Simulation summary

* tetragonal CuFeSe2 in P-4m2: HSEsol formation energy -0.42 eV atom⁻¹
* orthorhombic KBeHCl2 in Pnma: r²SCAN formation energy -1.43 eV atom⁻¹
* tetragonal TiPd5Hg2 in P4/mmm: r²SCAN formation energy -0.39 eV atom⁻¹
* LaAcTc2O10 in P-4m2: r²SCAN formation energy -2.30 eV atom⁻¹
* LiCuO2 in R-3m: r²SCAN+U+rVV10 formation energy -1.26 eV atom⁻¹
* (SF3)(BF4) in Pnma: rev-vdW-DF2 formation energy -2.26 eV atom⁻¹; vs experimental value: (SF3)(BF4) (phase not stated): formation enthalpy = -2025 kJ/mol (298 K)
* AgSe in Pa-3: r²SCAN formation energy -0.07 eV atom⁻¹
* cubic LaAcAl2O6 in Fm-3m: r²SCAN formation energy -3.60 eV atom⁻¹
* PbSnSb2Te2 in P3m1: r²SCAN+rVV10 formation energy -0.22 eV atom⁻¹
* hexagonal RaNbO3 in P63/mmc: r²SCAN formation energy -2.98 eV atom⁻¹
* trigonal Sr4Mg3Zn5N8 in P3m1: r²SCANh formation energy -0.61 eV atom⁻¹
* tetragonal Y4ZnS3 in I4/mmm: r²SCAN formation energy -1.80 eV atom⁻¹
* tetragonal TiPt5Cd2 in P4/mmm: r²SCAN formation energy -0.65 eV atom⁻¹
* tetragonal NaAgAl3Si in P4/nmm: r²SCAN formation energy -0.07 eV atom⁻¹
* orthorhombic Cu3AsO4 in Pmn21: r²SCAN+U formation energy -0.92 eV atom⁻¹
* Fe4CoAlSi4 in R3m: r²SCAN formation energy -0.32 eV atom⁻¹
* HgGa2Te2 in R-3m: r²SCAN+D4 formation energy -0.25 eV atom⁻¹
* Rb4ZnP2 in R-3m: r²SCAN+rVV10 formation energy -0.49 eV atom⁻¹
* monoclinic Cu2Ge3O8 in C2/m: r²SCAN+U formation energy -1.52 eV atom⁻¹
* tetragonal Tl2Pd5Se6 in P42/mnm: r²SCAN formation energy -0.39 eV atom⁻¹
* InTe in P63/mmc: r²SCAN+rVV10 formation energy -0.38 eV atom⁻¹; vs experimental value: InTe (I4/mcm): formation enthalpy = -17.2 kcal/mol (298 K)
* Rb3LiBr4 in P4/nmm: r²SCAN+rVV10 formation energy -1.91 eV atom⁻¹
* rhombohedral TlAgBi2Te4 in R-3m: r²SCAN+rVV10 formation energy -0.26 eV atom⁻¹
* cubic Cd7In6Si4As16 in I-43m: r²SCAN+rVV10 formation energy -0.15 eV atom⁻¹